Simulation summary

1. TiNb4Ge3 in I4/mcm, (101) face, 11.2-Å-thick slab: hybrid DFT (HSE06) near-Fermi-level density of states (DOS, window half-width ≈ 0.2 eV) 0.411 states/eV per atom
2. Nb2IrSi2 in P4/mbm, (100) face, 12.2-Å-thick slab: DFT (LDA) theoretical electronic band gap 0.00 eV
3. HfRuPtSi2 in I-4m2, Co substituting for Pt, 1 in 5: HISS near-Fermi-level density of states (DOS, window half-width ≈ 0.4 eV) 0.261 states/eV per atom
4. In2GaPAs2 in Pm, neutral P vacancy (next to 3 Ga and 1 In), 24-atom cell, from the pure elements: vdW-DF3-opt2 (remark: doubtful: it includes the strain energy of another functional's geometry) E_f 2.17 eV
5. ScInCrWO8 in P3m1: SCAN (remark: doubtful: it includes the strain energy of another functional's geometry) E_form -2.29 eV atom⁻¹
6. RbInP in C2/m, (010) face, 6.2-Å-thick slab: r2SCAN+rVV10+SOC IP 2.94 eV
7. alpha-quartz SiO2: HSEsol theoretical largest E_g near the Fermi energy 7.680 eV, theoretical electronic gap between occupied and empty levels 7.680 eV; vs measured: band gap = 9.0 eV (quartz, approximate)
8. CaGe3, slab model of the (101) surface, thickness ≈ 13 Å, Ga substituted for the outermost Ge: DFT-PBEsol workfunction 4.07 eV
9. BeAg2SnSe4 in I-4: DFT-PBEsol electron effective mass m* 0.06 mₑ
10. HfSnS2Te2 in P-3m1, I(S) defect, 1-in-8 replacement: OFR2 near-Fermi-level density of states (DOS, window half-width ≈ 0.4 eV) 0.301 states/eV per atom
11. SnHfNb2S8 in P2/m, neutral V(Nb) defect (site 1 of 2), 24 atoms/cell: r2SCAN+D3(BJ) (remark: doubtful: the cell, or its vacuum, may be too small for this result) average displacement of first-nearest-neighbor atoms away from the defect site 0.122 angstrom, maximum atomic displacement in the host lattice 0.725 angstrom
12. Zr4Fe3RuCo16 in P-43m: DFT (r2SCAN) theoretical electronic band gap 0.00 eV
13. Ir2In3 in P-3m1, (0001) surface, 5.5 Å film: DFT-PBEsol theoretical electronic band gap 0.00 eV
14. Sn2Ge6Se7Te in Pm, neutral V(Ge) defect (site 5 of 6), 32 atoms/cell: TASK (remark: doubtful: the cells may differ in a second way, such as a distortion that only some of them made, so their differences needn't come from the stated change) theoretical electronic gap between occupied and empty levels 0.000 eV
15. CoPdPt2Cu10 in Pm: DFT-PBEsol Co–neighbour distance averaged over the 12 closest atoms 2.582 angstrom, Pd–neighbour distance averaged over the 12 closest atoms 2.596 angstrom
16. CsUCuS3 in Cmcm, Cd(Cu) defect, 25% Cd doping: DFT-PBEsol near-Fermi-level density of states (DOS, window half-width ≈ 0.4 eV) 1.021 states/eV per atom, spin polarization P close to the Fermi level 97.31 %, total spin magnetic moment of the cell 9 Bohr magnetons, maximum spin magnetic moment on a single atom 1.923 Bohr magnetons